DFT results

Sr$_{3}$Pt$_{4}$Zn$_{7}$ (C2/m) by r²SCAN → volume 19.6 Å³/atom
CeCl3F (C2/m) by r2SCAN+rVV10 → mean Bader charge (Ce) 2.33 e, mean Bader charge (Cl) -0.54 e, mean Bader charge (F) -0.70 e